According to DFT-PBEsol, KCr₃O₈ (potassium chromium oxide) in C2/m, no. 12 (+1% uniaxial strain along [001]) (remark: doubtful: the gap is so narrow that the bands may be inverted) has a mh* (harmonic average over directions) of 2.351 mₑ.

At the DFT (r2SCAN) level, Zr₃NbMo₂N₆ (zirconium niobium molybdenum nitride) in Cm, no. 8 (-1% biaxial strain in the (010) plane) shows a DOS near EF (about ±0.4 eV) of 0.222 states/eV per atom, a total energy per atom referenced to zero strain of 4.471 meV per atom and an average of the two in-plane principal stresses (tension taken as positive) of -6.142 GPa.

According to GFN1-xTB (tight binding), SnSiGe2 in R3m (+0.8% biaxial strain in the (0001) plane) has a total energy per atom referenced to zero strain of 1.135 meV per atom and an average of the two in-plane principal stresses (tension taken as positive) of 0.909 GPa.

According to MS2, Ta₅Ge₃ (tantalum germanide) in I4/mcm, no. 140 has a computed band-gap energy of 0.00 eV. Experiment gives it a band gap of 0 eV (α, metallic, no gap).